Computed values

We ran r²SCAN on Ba3CaPt (P4_1, no. 76) and found that its calcium electric field gradient (V_zz) is -2.17 ×10²¹ V/m², its calcium electric field gradient (EFG) asymmetry parameter is 0.29, its magnitude of e²qQ/h at the Ca site is 2.14 MHz and its highest ν_NQR(Ca) is 0.455 MHz.

We ran r2SCAN+rVV10 on C14H15NO2S2 (P2_1, no. 4) and found that its nitrogen electric field gradient (V_zz) is 7.68 ×10²¹ V/m², its nitrogen electric field gradient (EFG) asymmetry parameter is 0.69, its magnitude of e²qQ/h at the N site is 3.79 MHz and its highest ν_NQR(N) is 3.50 MHz.

When Cu2ZnAlS4 (I-42m) is calculated with r²SCAN, the copper electric field gradient (V_zz) is 1.60 ×10²¹ V/m², the copper electric field gradient (EFG) asymmetry parameter is 0.00, the magnitude of e²qQ/h at the Cu site is 8.49 MHz, the highest ν_NQR(Cu) is 4.25 MHz, the zinc electric field gradient (V_zz) is 0.69 ×10²¹ V/m² and the zinc electric field gradient (EFG) asymmetry parameter is 0.00.

When ZnGa4Al5 (Pmmm, no. 47) is calculated with r²SCAN, the zinc electric field gradient (V_zz) is -1.21 ×10²¹ V/m², the zinc electric field gradient (EFG) asymmetry parameter is 0.24, the magnitude of e²qQ/h at the Zn site is 3.56 MHz and the highest ν_NQR(Zn) is 1.06 MHz.